Calculated properties

Compound; Space group; Functional; Largest atomic moment [μB]; Magnetisation [T]; Lead of parallel spins over the best other order [meV per magnetic atom]
triclinic strontium ruthenium oxide Sr11Ru10O33; No. 2; r2SCAN meta-GGA; 1.24; 0.00; -5